Calculated properties

formula  space group  case  functional  result
Sn₄Ti₇  R3̄m, #166  -  r²SCAN  density of states within about 0.4 eV of the Fermi level 0.960 states/eV per atom
Cu₂In₂S₂SeTe  P1, #1  -  vdW-DF2  energy of mixing from CuInSeS and CuInTeS in the P1 structure 3.248 meV/atom
Ca₄Mg  I4/m, #87  -  r²SCAN  density of states within about 0.4 eV of the Fermi level 1.041 states/eV per atom
BiCsNb₂O₇  Pmc2₁, #26  neutral vacancy on the niobium sublattice (V_Nb), calculated in a cell of 44 atoms  HISS  computed gap between filled and empty levels 1.695 eV; net spin moment of the cell 3 μB; largest spin moment on one atom 0.674 μB